Calculated properties

- tetragonal Cu4 P2 Sb1 Sr1 (P4/mmm): r2SCAN meta-GGA resistivity times mean free path along worst axis 25.5 ×10⁻¹⁶ Ω m²
- triclinic Ge1 Li1 Mn2 O6 (P1): r2SCAN+U shifted to the HSE06 gap calculated onset above band gap 0.26 eV, onset of direct absorption at 10 per μm 3.38 eV, direct absorption at 589 nm 0.00 per μm, efficiency of an ideal solar cell 0.5 μm thick by direct absorption 14.5 %
- triclinic C11H11N3S2 (P-1): r2SCAN+rVV10 volume 10.2 Å³ per atom
- Cs2RbMn2Br7 (I4/mmm): r2SCAN+U+rVV10 electrons per atom (filled shells, Br 4p) 5.7, band centre from the valence band top (filled shells, Br 4p) -1.42 eV
- La6CoGa3 (P21/c): r2SCAN meta-GGA nearest neighbours (La–Co) 2.53 Å, nearest neighbours (La–Ga) 2.98 Å
- C7H8Br3N (P21/c): r2SCAN+rVV10 mean Bader charge (C) 0.14 e, mean Bader charge (H) 0.17 e, mean Bader charge (N) -1.36 e, mean Bader charge (Br) -0.32 e
- NaRuH2Cl8 (C2/m): r2SCAN+rVV10 nearest neighbours (H–Cl) 1.30 Å, nearest neighbours (Ru–Cl) 2.30 Å, nearest neighbours (Na–Cl) 2.75 Å
- tetragonal Co3 Pd1 Pt12 (P4/mmm): r2SCAN meta-GGA magnetic moment 0.60 μB per atom
- Y2InSn (P21/m): r2SCAN meta-GGA nearest neighbours (In–Sn) 2.93 Å, nearest neighbours (Y–In) 3.13 Å, nearest neighbours (Y–Sn) 3.16 Å
- tetragonal Ba2 Ga4 In1 Zn3 (P-4m2): r2SCAN meta-GGA wavelength (dip in reflectance) 670 nm, reflectance (dip in reflectance) 52 %
- CaEuNCl (R3m): HSE06 hybrid DFT calculated band gap 1.36 eV
- tetragonal Ag1 Bi4 La2 (P-4m2): r2SCAN+rVV10 field gradient Vzz (La) 2.40 ×10²¹ V/m², field gradient's asymmetry (La) 0.42, quadrupole coupling size (La) 11.9 MHz, highest NQR line (La) 2.51 MHz, field gradient Vzz (Ag) 1.81 ×10²¹ V/m², field gradient's asymmetry (Ag) 0.00